[HSE06 at r2SCAN's lattice] monoclinic HfO2, strontium–nitrogen defect pair (SrHf–NO), defect charge +3, O site with CN = 3, C1 point symmetry: average distance between the defect N atom and 2 neighboring O atoms = 1.247 Å
[optB88-vdW//rev-vdW-DF2] reaction MoCl4(g) + Si2H6(g) → Mo(s) + 2 SiCl2(g) + 3 H2(g) (remark: this method missed its lab check, putting depositions too far uphill): reaction energy without zero-point or thermal corrections = 0.17 eV, reaction free energy at 200 °C with each gas at 1 bar = -1.72 eV, reaction free energy at 300 °C with each gas at 1 bar = -2.07 eV, reaction free energy at 400 °C with each gas at 1 bar = -2.43 eV
[r2SCAN + T-matrix and Boltzmann transport] diamond cubic Si (Fd-3m), Tl on Si's site, charge -1, no free-carrier scattering, 1e20 defects/cm³ (remark: this method missed its lab check on dopants that give free carriers): mean phonon relaxation rate due to defect scattering at 1 THz = 2.1 ns⁻¹, mean phonon relaxation rate due to defect scattering at 1.5 THz = 58 ns⁻¹, mean phonon relaxation rate due to defect scattering at 2 THz = 540 ns⁻¹, mean phonon relaxation rate due to defect scattering at 3 THz = 37 ns⁻¹, mean phonon relaxation rate due to defect scattering at 4 THz = 82 ns⁻¹, mean phonon relaxation rate due to defect scattering at 6 THz = 100 ns⁻¹
[r2SCAN molecular dynamics] SiC (P63mc), struck C lattice atom, single 22.6 eV recoil event, 4H structure, one of the nonequivalent lattice sites, 4-fold coordinated by Si, 192-atom simulation cell, T = 0 K, initial velocity along [-0.03 -0.97 1 0.8] at 57° to a nearest-neighbor direction, aimed 1.6 Å wide of the Si atom 4.1 Å ahead: distance between the recoiling atom and its original site 272.11 fs into the recoil = 3.80 Å, distance between the recoiling atom and its original site 407.2 fs into the recoil = 3.68 Å